- Zn at the Cu(111)/h-BN interface (coherent, 2 BN layers), minimum-energy site, areal solute density 1/0.66 nm⁻², commensurate 1:1 surface cells, θ = 0°, ε(BN) = 0.7%, 0.7%: r2SCAN+rVV10 (remark: an idealized interface, with no sites tried inside the BN) distance between the zinc solute and its closest copper neighbor 2.53 Å, distance between the zinc solute and its closest nitrogen neighbor 3.07 Å, distance between the zinc solute and its closest boron neighbor 3.39 Å, QTAIM charge of the Zn solute 0.20 e, Voronoi volume of the Zn solute 14.3 Å3